Q: What does r2SCAN with half a core hole give for an O atom (neighbours Zn at 1.83 Å (which has 3 O), Zn at 1.90 Å (4 O), Zn at 1.98 Å (4 O); 2.98 Å from the defect) at an O vacancy (charge +2; the missing O was bonded to 4 Zn; nearest metals Zn at 1.9 Å, Zn at 2.1 Å, Zn at 2.4 Å, Zn at 3.0 Å and Zn at 3.3 Å) in amorphous gallium-zinc oxide (1:2 Ga:Zn) (remark: such values missed their lab check; a learned potential made the glass)?
A: The O K-edge NEXAFS onset shift referenced to the same atom without the defect is -0.53 eV and the O K-edge NEXAFS centroid shift referenced to the same atom without the defect is -0.04 eV.

Task: estimate the r2SCAN with a full core hole result for an O atom (of a hydroxyl; neighbours Ga at 1.87 Å (which has 4 O), In at 2.17 Å (6 O); H at 0.983 Å; 0.98 Å from the defect) at interstitial H (charge +1; as a hydroxyl; nearest metals Ga at 2.3 Å, In at 2.6 Å, In at 2.8 Å, Ga at 3.1 Å and In at 3.2 Å) in amorphous phase of In-Ga-Zn-O with 2:1:1 cation stoichiometry (remark: such values missed their lab check; a learned potential made the glass; includes a lasting rearrangement of the glass).
Answer: O K-edge NEXAFS onset shift referenced to the same atom without the defect 2.58 eV and O K-edge NEXAFS centroid shift referenced to the same atom without the defect 0.99 eV

Task: estimate the LAK with a full core hole on r2SCAN geometries result for an O atom (neighbours Ga at 1.91 Å (which has 4 O), Zn at 1.92 Å (4 O), Zn at 1.97 Å (3 O), Zn at 2.06 Å (3 O); 2.77 Å from the defect) at an O vacancy (charge 0; the missing O was bonded to 4 Zn; nearest metals Zn at 1.6 Å, Zn at 1.7 Å, Zn at 1.7 Å, Zn at 1.9 Å and Zn at 3.7 Å) in amorphous gallium-zinc oxide (1:5 Ga:Zn) (remark: such values missed their lab check; a learned potential made the glass).
Answer: O K-edge NEXAFS onset shift referenced to the same atom without the defect -0.68 eV and O K-edge NEXAFS centroid shift referenced to the same atom without the defect -0.02 eV

Q: What does r2SCAN with a full core hole give for an O atom (neighbours Ga at 1.83 Å (which has 4 O), Ga at 1.85 Å (5 O), Zn at 1.97 Å (4 O), Ga at 2.31 Å (4 O); 3.03 Å from the defect) at an O vacancy (charge 0; the missing O was bonded to 1 In and 2 Ga; nearest metals Ga at 1.5 Å, Ga at 1.6 Å, In at 2.3 Å, Zn at 2.9 Å and Zn at 2.9 Å) in amorphous phase of In-Ga-Zn-O with 1:2:1 cation stoichiometry (remark: such values missed their lab check; a learned potential made the glass)?
A: The O K-edge NEXAFS onset shift referenced to the same atom without the defect is -0.34 eV and the O K-edge NEXAFS centroid shift referenced to the same atom without the defect is 0.10 eV.

Q: What does r2SCAN with a full core hole give for an O atom (neighbours Ga at 1.90 Å (which has 4 O), Zn at 1.98 Å (4 O), Zn at 2.05 Å (4 O), Zn at 2.10 Å (4 O); 1.75 Å from the defect) at an O vacancy (charge +2; the missing O was bonded to 2 Ga and 2 Zn; nearest metals Ga at 1.8 Å, Zn at 2.3 Å, Zn at 2.6 Å, Ga at 2.6 Å and Zn at 3.0 Å) in amorphous gallium-zinc oxide (2:1 Ga:Zn) (remark: such values missed their lab check; a learned potential made the glass; includes a lasting rearrangement of the glass)?
A: The O K-edge NEXAFS onset shift referenced to the same atom without the defect is 0.38 eV and the O K-edge NEXAFS centroid shift referenced to the same atom without the defect is -0.71 eV.

Q: What does LAK with a full core hole on r2SCAN geometries give for an O atom (neighbours Zn at 1.97 Å (which has 4 O), Zn at 2.03 Å (5 O), In at 2.21 Å (6 O), In at 2.22 Å (6 O); 3.74 Å from the defect) at an O vacancy (charge +2; the missing O was bonded to 3 In; nearest metals In at 2.1 Å, In at 2.3 Å, In at 2.9 Å, Zn at 2.9 Å and Zn at 3.1 Å) in amorphous In-Zn oxide (In:Zn = 1:5) (remark: such values missed their lab check; a learned potential made the glass; includes a lasting rearrangement of the glass)?
A: The O K-edge NEXAFS onset shift referenced to the same atom without the defect is -0.08 eV and the O K-edge NEXAFS centroid shift referenced to the same atom without the defect is 0.18 eV.

Task: estimate the r2SCAN with half a core hole result for an O atom (neighbours Ga at 1.81 Å (which has 4 O), Zn at 2.06 Å (5 O), In at 2.23 Å (6 O), In at 2.31 Å (6 O); 2.72 Å from the defect) at an O vacancy (charge +2; the missing O was bonded to 1 In, 2 Ga and 1 Zn; nearest metals Zn at 2.4 Å, Ga at 2.5 Å, In at 2.8 Å, Ga at 2.9 Å and Ga at 3.5 Å) in amorphous phase of In-Ga-Zn-O with 3:2:1 cation stoichiometry (remark: such values missed their lab check; a learned potential made the glass).
Answer: O K-edge NEXAFS onset shift referenced to the same atom without the defect -0.02 eV and O K-edge NEXAFS centroid shift referenced to the same atom without the defect -0.09 eV

Q: What does LAK with a full core hole on r2SCAN geometries give for an O atom (neighbours In at 2.03 Å (which has 4 O), In at 2.11 Å (5 O), In at 2.13 Å (6 O); 3.08 Å from the defect) at an O vacancy (charge +2; the missing O was bonded to 2 In and 1 Ga; nearest metals Ga at 2.0 Å, In at 2.5 Å, In at 3.0 Å, In at 3.2 Å and Ga at 3.4 Å) in amorphous indium-gallium oxide (3:1 In:Ga) (remark: such values missed their lab check; a learned potential made the glass; includes a lasting rearrangement of the glass)?
A: The O K-edge NEXAFS onset shift referenced to the same atom without the defect is -0.80 eV and the O K-edge NEXAFS centroid shift referenced to the same atom without the defect is 0.06 eV.